{"formula": "monoclinic RhMg₁₁Sr", "sg": "C2/m", "xc": "r2SCAN", "elastic stiffness C44 [GPa]": 39.0, "elastic stiffness C55 [GPa]": 23.4, "elastic stiffness C66 [GPa]": 10.9, "elastic stiffness C15 [GPa]": 4.8, "elastic stiffness C25 [GPa]": -4.6, "elastic stiffness C35 [GPa]": -2.5}
{"formula": "tetragonal Ga₃Zn₄Ba₂Si", "sg": "P4̄m2", "xc": "r2SCAN", "real part of the dielectric constant at a wavelength of 633 nm": -0.62, "imaginary dielectric function ε_2(633 nm)": 18}
{"formula": "Ti3TaN", "sg": "Pm-3m", "xc": "r2SCAN", "Ti–N nearest-neighbor distance [Å]": 2.08, "Ti–Ta nearest-neighbor distance [Å]": 2.94}
{"formula": "Y5GaTe4", "sg": "I4/m", "xc": "r²SCAN+rVV10", "(ρλ)_max (worst transport axis) [×10⁻¹⁶ Ω m²]": 28.1}
{"formula": "tetragonal In₃Pt₄Sr₂Sb", "sg": "P4̄m2", "xc": "r2SCAN", "imaginary part of the interband dielectric function at 3 eV": 6.2, "imaginary part of the interband dielectric function at 5 eV": 6.1}
{"formula": "orthorhombic Al₅Fe₅Y₂", "sg": "Pmmm", "xc": "r2SCAN", "shear elastic modulus [GPa]": 67.9, "modulus of elasticity [GPa]": 167, "Poisson ratio": 0.23, "crystallographic density D_x [g/cm3]": 5.04, "inverse volume compressibility [GPa]": 101, "universal elastic anisotropy (A_U)": 0.28}
{"formula": "Li5Ni3Ti2O10", "sg": "P-1", "xc": "r²SCAN+U", "θ_CW [K]": 98}
{"formula": "trigonal PbInBaH", "sg": "P3m1", "xc": "r²SCAN+rVV10", "Ba-site V_zz [×10²¹ V/m²]": 4.77, "asymmetry parameter of the electric field gradient at Ba": 0.00, "absolute value of eQV_zz/h at the barium nucleus [MHz]": 27.2, "highest NQR transition frequency for Ba [MHz]": 13.6, "In-site V_zz [×10²¹ V/m²]": 4.94, "asymmetry parameter of the electric field gradient at In": 0.00}
{"formula": "triclinic Ca₂CuSe₄O₁₀Cl₂", "sg": "P1̄", "xc": "r²SCAN+U", "mean-field transition temperature T_MF [K]": 11, "θ_CW [K]": -11, "spin wave (SW) bandwidth W_SW [meV]": 5.5, "maximum spin-wave velocity [km s⁻¹]": 4.4}
{"formula": "chalcopyrite ZnSiAs₂", "xc": "r2SCAN", "electron density-of-states effective mass [m_0]": 0.65, "effective density of states at the conduction band edge at room temperature [cm^-3]": 1.3e+19, "energy distance from the lowest conduction band to the next [eV]": 0.14, "hole effective mass [m_0]": 0.35, "valence-band density-of-states effective mass [m_0]": 0.40, "effective density of states at the valence band edge at room temperature [cm^-3]": 6.4e+18}
{"formula": "CeNpO2Te", "sg": "I4mm", "xc": "r²SCAN shifted to the HSE06 gap", "refractive index at 589 nm (E ⊥ c)": 2.69, "refractive index at 589 nm for light polarized along c": 2.66}
{"formula": "rhombohedral ZrY₃O₆", "sg": "R3̄", "xc": "r2SCAN", "ratio of bulk modulus to shear modulus": 2.47, "longitudinal speed of sound [km s⁻¹]": 6.72, "transverse speed of sound [km s⁻¹]": 3.44, "average sound velocity [km s⁻¹]": 3.86, "Debye temp. [K]": 471, "κ_ph,min [W/mK]": 1.3}
{"formula": "tetragonal PuAgTe₂", "sg": "P4̄2₁m", "xc": "r²SCAN+rVV10", "Ag–Te nearest-neighbor distance [Å]": 2.92, "Pu–Te nearest-neighbor distance [Å]": 3.06}
{"formula": "triclinic Co₂P₃O₁₀", "sg": "P1̄", "xc": "r²SCAN+U", "volume per atom [Å³ per atom]": 15.0}
{"formula": "LaTaB4", "sg": "P6/mmm", "xc": "r2SCAN", "optical absorption per unit volume of a small spherical particle in water between 400 and 700 nm [μm²/μm³]": 12, "optical absorption per unit volume of a small spherical particle in water between 700 and 1350 nm [μm²/μm³]": 4.3}
{"formula": "tetragonal In₈IrLa₂", "sg": "P4/mmm", "xc": "r2SCAN", "average Bader volume of La [Å3]": 23.3, "average Bader volume of Ir [Å3]": 25.3, "average Bader volume of In [Å3]": 25.7}